DFT results

1. Zr₅MnRh₄ [P4/mmm]: DFT-PBEsol lowest zone-centre optic mode frequency (negative when imaginary) 39.56 cm^-1
2. Sc₃PtCu₂ [P4/mmm]: DFT-PBEsol lowest zone-centre optic mode frequency (negative when imaginary) 82.85 cm^-1
3. LaSnTe3 [P-31m]: MACE-MPA-0+D3(BJ) (machine-learned potential) lowest zone-centre optic mode frequency (negative when imaginary) 26.16 cm^-1
4. FePbSi [Ima2]: MACE-MPA-0 (machine-learned potential) (remark: not the ground state) lowest zone-centre optic mode frequency (negative when imaginary) 60.81 cm^-1
5. TiAlSe₃ [Pnma]: SevenNet-0 (machine-learned potential) lowest zone-centre optic mode frequency (negative when imaginary) -50.26 cm^-1
6. SrCaPb4O10 [P1]: MACE-MPA-0 (machine-learned potential) lowest zone-centre optic mode frequency (negative when imaginary) 51.05 cm^-1
7. Ti5Al3 [I4/mcm]: PET-OMat-S (machine-learned potential) lowest zone-centre optic mode frequency (negative when imaginary) 50.64 cm^-1
8. Hf2Si3Ge [Amm2]: PET-OMAD-S (machine-learned potential) lowest zone-centre optic mode frequency (negative when imaginary) 102.3 cm^-1